CsBa6Zr7O21 [R-3] / DFT-r2SCAN / max. atomic moment 0.06 Bohr magnetons / J_s 0.02 T / magnitude of the spin polarization at the Fermi level 61 %
CaYSc2Si2S2 [Pmmn] / DFT-r2SCAN / surface energy γ of the lowest-energy face in its most stable termination 0.48 J/m^2 / work function of the most stable termination of the lowest-energy surface 2.15 eV
CsSc2S3 [P-3m1] / DFT-r2SCAN / volume 22.9 Å3/atom
VIrGe [F-43m] / DFT-r2SCAN / formation energy from the elements -0.56 eV atom⁻¹